Calculated properties

r2SCAN meta-GGA predicts that the (310) surface of Ba5Pd2 (C2/c) has a work function φ of 2.33 eV. r2SCAN meta-GGA predicts that the (001) surface of Ti3ON (C2/m) has a surface formation energy of 1.99 J m-2. r2SCAN meta-GGA gives Ni5Ge3 (C2/c) a modulus of elasticity in shear of 65 GPa and a Young's modulus of 173 GPa. r2SCAN meta-GGA gives MoAl2 (P6222) a cell volume per atom of 15.2 Å^3/atom. r2SCAN+U predicts that YbCoB5O10 (P21/c) has a ΔHf of -2.69 eV atom⁻¹. r2SCAN meta-GGA gives a Cu8InSn3S12(101) slab (P1) a surface formation energy of 0.44 J m-2. HSEsol gives Sr16BeZn7P16 (P1) a ΔHf of -1.05 eV atom⁻¹. derived from HSE06, and from the study of doping limits (r2SCAN+rVV10, against HSE06's band edges) predicts that montroydite (mercury oxide) has a Fermi energy range ΔEF between the two doping limits of 2.46 eV. r2SCAN meta-GGA gives K2MgSnO4 (I-4) a modulus of elasticity in shear of 21 GPa and a Young's modulus of 55 GPa. r2SCAN+rVV10 predicts that Sb2TeS5 (Pmmn) has a cell volume per atom of 26.5 Å^3/atom. r2SCAN+rVV10 predicts that InMo6Se4S4 (P1) has a ΔHf of -0.69 eV atom⁻¹. DFT (PBEsol) gives ZnTi4N3 (P63/mmc) a calculated band-gap energy of 0.00 eV.